Pd$_{3}$Rb$_{2}$Se$_{4}$ in Fmmm was studied in r2SCAN, where its crystal density equals 5.42 g/cm³, its energy above the convex hull of competing phases equals -66 meV/atom and its cohesive energy of the solid equals 3.49 eV per atom.

Zn2NiO4 in C2/m was studied in r2SCAN, where its crystal density equals 5.98 g/cm³, its energy above the convex hull of competing phases equals 15 meV/atom and its cohesive energy of the solid equals 4.04 eV per atom.